DFT results

formula & symmetry & system & method & remark & surface energy [J/m2] & experiment \\
\hline
β-cristobalite SiO$_{2}$(110) surface & I$\bar{4}$2d & 8.8 Å thick layer & r²SCAN+D4 & doubtful: it includes the strain energy of another functional's geometry & 2.3 & SiO2 (phase not stated): mean surface energy = 0.307 J/m² (silica) \\
ZrN(10$\bar{1}$0) surface & P6$_{3}$/mmc & 8.2 Å thick layer & MACE-MPA-0 (machine-learned potential) & - & 2.1 & - \\
LaAl$_{2}$Ge$_{2}$(11$\bar{2}$0) surface & P$\bar{3}$m1 & 6.5 Å thick layer & DFT (PBE) & - & 0.8 & - \\
FeNiB$_{2}$(100) surface & Pmn2$_{1}$ & 9.2 Å thick layer & DFT (PBEsol) & doubtful & 3.4 & - \\